DFT results

PBEsol at r²SCAN's lattice run on zinc-blende GaP, Si–Zn complex (Si_Ga–Zn_Ga), charge state 0, Cs symmetry finished: mean Si–P distance over 4 neighbors of the defect Si atom in a 64-site cell with one k-point = 2.291 Å